DFT results

1. C7H7ClO4 (P-1, No. 2), at 1 GPa: r2SCAN+D3(BJ) lowest Γ-point phonon frequency excluding acoustic modes (imaginary reported as negative) 47.90 cm^-1
2. C3H5N3O4 (Cc, No. 9), at 6 GPa: r2SCAN+D3(BJ) lowest Γ-point phonon frequency excluding acoustic modes (imaginary reported as negative) 80.96 cm^-1
3. C10H2I2O2S2 (P2_1/c, No. 14), at 1.5 GPa: CHGNet 0.3.0+D3(BJ) (machine-learned potential) (remark: doubtful: it relaxed to a cell whose proportions differ from the given one's by over 8%) lowest Γ-point phonon frequency excluding acoustic modes (imaginary reported as negative) -26.95 cm^-1
4. VAg3 (Pm-3m, No. 221): SevenNet-0 (machine-learned potential) lowest Γ-point phonon frequency excluding acoustic modes (imaginary reported as negative) 115.1 cm^-1
5. Nb7Ni (Im-3m, No. 229): PBEsol lowest Γ-point phonon frequency excluding acoustic modes (imaginary reported as negative) 85.72 cm^-1
6. La2Ir3PdSi4 (P-4m2, No. 115): PBEsol lowest Γ-point phonon frequency excluding acoustic modes (imaginary reported as negative) 73.66 cm^-1
7. C30H12S4 (P-1, No. 2): rVV10 lowest Γ-point phonon frequency excluding acoustic modes (imaginary reported as negative) 21.08 cm^-1
8. C7H5IO2 (P2_1, No. 4), at 3 GPa: rVV10 lowest Γ-point phonon frequency excluding acoustic modes (imaginary reported as negative) 39.58 cm^-1